low-cristobalite SiO2(101) carrying 4.9 single (Q³) SiOH groups per 100 Å², reaction Sn-O-H* + LaCp3 → Sn-O-La(C5H5)2* + CpH (next cycle's ligand exchange; following O-H* + SnCl4 → O-SnCl3* + HCl and then O-SnCl3* + H2O → O-SnCl2(OH)* + HCl and then O-SnCl2(OH)* + H2O → O-SnCl(OH)2* + HCl and then O-SnCl(OH)2* + H2O → O-Sn(OH)3* + HCl; the grafted Sn is bonded to one O and one OH of the surface), calculated in a cell of 1.63 square nanometers
functional: r2SCAN+rVV10
remark: the starting surface has a lower form
highest occupied level of the slab (after the step, with any gaseous product gone, relative to vacuum): -5.79 eV
lowest unoccupied level of the slab (after the step, with any gaseous product gone, relative to vacuum): -2.69 eV
change in the cell's outward dipole (after the step, with any gaseous product gone, from the surface before the step): 0.19 e Å

hydrogen-passivated Si(100)-2×1 surface with one H bonded to each dimer Si atom, reaction Si-H* + SiH2Me2 → Si-SiHMe2* + H2 (ligand exchange on a hydrogen-ended surface), calculated in a cell of 1.18 square nanometers
functional: r2SCAN+rVV10
remark: its k-points omit Γ, so the gap may be too wide
highest occupied level of the slab (before the step, relative to vacuum): -5.25 eV
lowest unoccupied level of the slab (before the step, relative to vacuum): -3.56 eV
highest occupied level of the slab (after the step, with any gaseous product gone, relative to vacuum): -4.96 eV

β-Si3N4(0001) with 6.0 Cl and 6.0 NH per nm², etch step (*N)SiCl3 + HCl(g) + H2O(g) → *NH + H2O(g) + SiCl4(g) (HCl breaking the last Si-N back bond, with H2O as the proton's relay; once the site has reacted with 2 HCl), 1.50 nm² cell
functional: r2SCAN+rVV10
remark: includes the strain of a crowded layer; one edge is a state of the slab's back
highest occupied level of the slab (before the step, relative to vacuum): -6.51 eV
lowest unoccupied level of the slab (before the step, relative to vacuum): -1.90 eV
highest occupied level of the slab (after the step, with any gaseous product gone, relative to vacuum): -6.28 eV
lowest unoccupied level of the slab (after the step, with any gaseous product gone, relative to vacuum): -1.66 eV